Mo (Im-3m, cubic), (100) cleavage with Bi replacing Mo atoms at the fracture plane, Bi areal density 2.52 nm⁻², i.e. 1 per 4 in-plane primitive cells, uncharged cell, interlayer spacing 1.58 Å at the cut by PBEsol on rescaled r2SCAN geometries (remark: not checked against measurements; may be of another magnetic state) => change in the rigid work of separation per Bi atom (from the pure crystal's) -3.79 eV, peak traction (in rigid separation, estimated at r2SCAN's peak opening) 33.7 GPa, relative change in the peak traction (from the pure crystal's, estimated at r2SCAN's peak opening) -20.2 %